First-principles data

We ran PW91 on the (1 0 0) surface of Co2NiSi6 in No. 139 (slab thickness = 7.5 Å) and found that its work function is 5.1 eV. We ran DFT (r2SCAN) on the (0 0 1) surface of Pt2Mo-type VNi2 in No. 71 (slab thickness = 15.0 Å) and found that its work function is 4.9 eV.